Ga2Pm2Se (R-3m, no. 166) | HSE06+D3 (remark: 4f levels left out) | computed band gap: 0.0 eV